Simulation summary

| crystal | symmetry | case | functional | remark | result |
|---|---|---|---|---|---|
| triclinic Cu2PbSr3O6 | P-1, triclinic | P-1 configuration, 44% heteroatomic pairs | SevenNet-l3i5 (machine-learned potential) | - | formation energy from the elements -1.78 eV per atom |
| monoclinic Hg3MgSeSTe2 | Cm, monoclinic | - | HSE06 | doubtful: two programs disagree under PBEsol | unit cell dimension a 14.66 Å |
| FePtAuCu | I-4m2 | - | MS2 | - | density of states within about 0.2 eV of the Fermi energy 0.512 states/eV per atom; mean Fermi velocity ⟨vF⟩ 3.887 10⁵ m/s; electron spin polarization in an energy window around EF -55.53 %; maximum local spin moment 3.147 μ_B |
| Zn8S5Se2Te | P3m1 | -1.5% biaxial strain in the (0001) plane | PET-OMAD-S (machine-learned potential) | - | E_strain 4.184 meV per atom; direction-averaged in-plane stress σip (positive for tension) -2.159 GPa |